{"compound": "Ti-for-Al substitution at the Σ5 (310)[001] symmetric tilt grain boundary in IrAl of CsCl type", "system": "one solute per 0.85 nm² of boundary area", "method": "DFT-r2SCAN", "remark": "not checked against measurements", "min E_seg vs. substitutional solute in bulk IrAl (E_seg < 0: segregation favored) [eV]": -0.60}